First-principles data

The (11-20) surface of Ca2Zn2SiGe (P-6m2) (8.4 Å film) was studied in PBEsol, where its conduction band minimum below the vacuum level equals 3.4 eV.